First-principles data

crystal  symmetry  method  result
InGaTe  P3m1, #156  HSE06  calculated energy gap 0.0 eV
Be4CdZn3Se8  P3m1, #156  PET-MAD-S 1.6 (machine-learned potential)  lowest zone-center optical phonon frequency (negative if imaginary) 27.45 cm-1; average κL at 300 K 10.52 W m-1 K-1; lattice thermal conductivity κ⊥ (normal to c) at 300 K 12.89 W m-1 K-1; lattice thermal conductivity parallel to c (300 K) 5.778 W m-1 K-1; directionally averaged lattice thermal conductivity at 300 K without isotope scattering 11.29 W m-1 K-1
Hf3TaRh4  Cm  r2SCAN  ΔEf -0.8 eV per atom
LaC3O6H3  R3m, #160  PBEsol  calculated direct band gap 4.100 eV